PET-OMat-S (machine-learned potential) run on BaMg7O8 (P-6m2) (remark: doubtful: the cell and its end members may not have kept one structure) finished: alloy formation enthalpy from the P63/mmc parent compounds BaO and MgO = 242.9 meV per atom